Calculated properties

* silicon (100)-(2×1) with coadsorbed OH and H (one of each per dimer, non-alternating along the row) after replacement of OH with fluorine to a coverage of 3.4 × 10¹⁴ atoms/cm², recoil ejection of SiF from the surface, 8.666 eV of recoil energy imparted along the outward normal to the entire SiF moiety, attached via 3 Si–Si bonds with its Si lying 1.51 Å beneath the topmost atom, 1.18 nm² simulation cell, 0 K, single run: r²SCAN molecular dynamics kinetic energy of the SiF along the normal (at 100.3 fs) 1.07 eV, kinetic energy of the SiF along the normal (at 125.8 fs) 0.79 eV, kinetic energy of the SiF along the normal (at 155.8 fs) 0.61 eV